{"compound": "orthorhombic C2FSc3", "space_group": "Immm", "method": "r²SCAN", "Pugh's ratio B/G": 1.25, "longitudinal sound velocity vL [km/s]": 8.51, "transverse wave speed cT [km/s]": 5.30, "mean sound velocity vm [km/s]": 5.84, "Debye temperature TD [K]": 743, "κL,min [W m⁻¹ K⁻¹]": 1.9}
{"compound": "monoclinic Mg3Rh2Sr4", "space_group": "C2/m", "method": "r²SCAN", "spectral width of the hyperbolic regime [eV]": 0.00, "average interband ε₂ between 800 and 2500 nm": 29}
{"compound": "monoclinic InP2Sc6Se3", "space_group": "C2/m", "method": "r²SCAN", "N_3d(EF) of Sc in states/(eV·Sc atom)": 0.54, "N_5s(EF) of In in states/(eV·In atom)": 0.005, "N_5p(EF) of In in states/(eV·In atom)": 0.44, "N_3p(EF) of P in states/(eV·P atom)": 0.048, "N_4p(EF) of Se in states/(eV·Se atom)": 0.069}
{"compound": "monoclinic ordered PtTe1.5S0.5", "space_group": "C2/m", "method": "r2SCAN+rVV10", "Fermi-level DOS including spin-orbit effects [per eV per atom]": 0.25}
{"compound": "Tl2AgScCl6", "space_group": "I4/m", "method": "r2SCAN+rVV10 shifted to the HSE06 gap", "direct optical absorption onset E_onset at 1 μm⁻¹ [eV]": 4.67, "calculated optical absorption onset relative to Eg [eV]": 0.17, "direct optical absorption onset E_onset at 10 μm⁻¹ [eV]": 4.71, "coefficient of direct absorption for 589 nm light [per μm]": 0.00, "ideal solar cell efficiency for a 0.5 μm thick absorber with direct absorption only [%]": 0.0}
{"compound": "monoclinic BiPSe2Y4", "space_group": "P2/m", "method": "r2SCAN+rVV10", "volume per atom [Å³ per atom]": 25.3}
{"compound": "trigonal nickel(II) niobate", "space_group": "P321", "method": "r2SCAN+U", "electron effective mass in the ab plane [m_0]": 6.0, "electron mass parallel to the c-axis [m_0]": 1.2}
{"compound": "K2ThBr2Cl4", "space_group": "I4/mmm", "method": "r2SCAN+rVV10", "Th–Cl nearest-neighbor distance [angstrom]": 2.66, "Th–Br nearest-neighbor distance [angstrom]": 2.84, "K–Br nearest-neighbor distance [angstrom]": 3.66}
{"compound": "MgPu2I6", "space_group": "C2/m", "method": "r2SCAN+rVV10 shifted to the HSE06 gap", "index of refraction along b at a wavelength of 589 nm": 1.09, "589 nm refractive index for polarization 40° off the c-axis": 1.89, "RI at 589 nm (vibration direction 22° from a)": 2.18}
{"compound": "monoclinic Cl5CsMgZn", "space_group": "C2/c", "method": "r2SCAN+rVV10", "hole effective mass at 11° from [101] [m_0]": 2.8, "hole mass along the b-axis [m_0]": 5.4, "hole effective mass at 13° from [10−1] [m_0]": 9.3}
{"compound": "Tm2Ni2In", "space_group": "Cmmm", "method": "r²SCAN", "DOS at the Fermi level [per eV per atom]": 0.49}
{"compound": "orthorhombic CrK2S4", "space_group": "Pnma", "method": "r2SCAN+rVV10", "electric field gradient Vzz at Cr [×10²¹ V/m²]": -0.74, "Cr-site field-gradient asymmetry parameter": 0.92, "abs(CQ) for Cr [MHz]": 2.67, "highest-frequency Cr NQR line [MHz]": 1.51}
{"compound": "orthorhombic Ga5Mg3", "space_group": "Cmcm", "method": "r²SCAN", "avg. Bader charge (Mg) [e]": 1.54, "avg. Bader charge (Ga) [e]": -0.92}
{"compound": "tetragonal H8K3Tc", "space_group": "I-42m", "method": "r²SCAN", "energy above the convex hull [meV/atom]": 0.0, "cohesive energy [eV/atom]": 2.60, "ρ_calc [g cm⁻³]": 2.37}
{"compound": "monoclinic AgCl6CoK", "space_group": "C2", "method": "r2SCAN+U+rVV10", "electron band mass [m_0]": 16.00}
{"compound": "monoclinic Al2BiGaS6", "space_group": "C2/c", "method": "r2SCAN+rVV10", "volume per atom [Å³ per atom]": 24.4}
{"compound": "rhombohedral EuP2Pa", "space_group": "R-3m", "method": "r²SCAN", "volume per atom [Å³ per atom]": 24.1}
{"compound": "orthorhombic NaO8Pa2U", "space_group": "F222", "method": "r²SCAN", "E_form [eV/atom]": -3.58}
{"compound": "Tl2ICl", "space_group": "R3m", "method": "r2SCAN+rVV10", "energy spacing of the two uppermost valence bands [eV]": 0.86}
{"compound": "monoclinic Li4O6ReZn", "space_group": "C2", "method": "r2SCAN shifted to the HSE06 gap", "direct optical absorption onset E_onset at 10 μm⁻¹ [eV]": 1.68, "coefficient of direct absorption for 589 nm light [per μm]": 32, "ideal solar cell efficiency for a 0.5 μm thick absorber with direct absorption only [%]": 23.1}
{"compound": "tetragonal Ir5Nb4Sb5", "space_group": "I-4", "method": "r²SCAN", "average Bader volume of Nb [Å³]": 14.5, "average Bader volume of Ir [Å³]": 24.0, "average Bader volume of Sb [Å³]": 23.4}
{"compound": "orthorhombic CaGaSb", "space_group": "Pnma", "method": "r2SCAN+rVV10 shifted to the HSE06 gap", "na(589 nm)": 4.25, "index of refraction along b at a wavelength of 589 nm": 5.20, "n (E ∥ c, λ = 589 nm)": 4.67}
{"compound": "orthorhombic ordered In0.625Ga0.375", "space_group": "Cmmm", "method": "r²SCAN", "DOS at the Fermi level [per eV per atom]": 0.41}
{"compound": "hexagonal CuNiSr", "space_group": "P-6m2", "method": "r²SCAN", "average interband ε₂ between 800 and 2500 nm": 16}
{"compound": "triclinic Ge3P2Pt", "space_group": "P1", "method": "r²SCAN", "hole effective mass at 23° from [101] [m_0]": 0.14, "hole effective mass at 16° from [11−1] [m_0]": 0.60, "hole effective mass at 21° from [1−1−1] [m_0]": 0.80}
{"compound": "hexagonal As2NiTi3Zr3", "space_group": "P-62m", "method": "r²SCAN", "Ti–Ni nearest-neighbor distance [angstrom]": 2.47, "Ti–As nearest-neighbor distance [angstrom]": 2.77, "Zr–As nearest-neighbor distance [angstrom]": 2.80}
{"compound": "K2SrBr2Cl2", "space_group": "C2/m", "method": "r2SCAN+rVV10 shifted to the HSE06 gap", "static refractive index n(0)": 1.67, "ε_inf": 2.78, "refractive index n (λ = 589 nm)": 1.69, "optical anisotropy Δn in the long-wavelength limit": 0.024, "optical anisotropy Δn (589 nm)": 0.025, "Abbe number": 41}
{"compound": "cubic Cu3F12KLi4", "space_group": "Im-3", "method": "r²SCAN", "average Bader volume of K [Å³]": 15.7, "average Bader volume of Li [Å³]": 2.9, "average Bader volume of Cu [Å³]": 9.4, "average Bader volume of F [Å³]": 12.6}
{"compound": "monoclinic Au2Mg2Pd3", "space_group": "C2/m", "method": "r²SCAN", "bulk modulus [GPa]": 129}
{"compound": "rhombohedral AgAu2CaZn4", "space_group": "R-3m", "method": "r²SCAN", "spectral reflectance R(λ) at 450 nm [%]": 65, "spectral reflectance R(λ) at 550 nm [%]": 78, "spectral reflectance R(λ) at 633 nm [%]": 80, "spectral reflectance R(λ) at 650 nm [%]": 80}
{"compound": "CaY5Zn6", "space_group": "Cmmm", "method": "r²SCAN", "volume-normalised absorption cross-section of a small spherical particle in water over 400–700 nm [μm²/μm³]": 17, "volume-normalised absorption cross-section of a small spherical particle in water over 700–1350 nm [μm²/μm³]": 8.3}
{"compound": "Nb4CuSi", "space_group": "P4/mcc", "method": "r²SCAN", "G-modulus [GPa]": 92.9, "elastic modulus [GPa]": 240, "Poisson's coefficient ν": 0.29, "ρ_calc [g cm⁻³]": 7.93, "inverse volume compressibility [GPa]": 193, "universal anisotropy factor AU": 0.22}